First-principles data

ilmenite lithium niobate / DD-r2SCANH / theoretical smallest direct gap 6.503 eV [experimental value: LiNbO3 (R3c): smallest direct gap = 4.3 eV (single crystal, 298 K, direct transition)]
2H-silicon carbide, under +1.2% shear between [11-20] and [1-100] / DSH / theoretical smallest direct gap 5.251 eV [experimental value: unstrained SiC (3C, F-43m): smallest direct gap = 6.0 eV (298 K)]
tetragonal barium peroxide [I4/mmm, No. 139], -2% uniaxial deformation along [100] / HSE / theoretical smallest direct gap 3.896 eV
chalcopyrite copper indium diselenide [I-42d, No. 122], +1.6% uniaxial deformation along [110] / r2SCAN0 / theoretical smallest direct gap 1.595 eV [experimental value: unstrained CuInSe2 (I-42d): band gap = 1.04 eV (298 K)]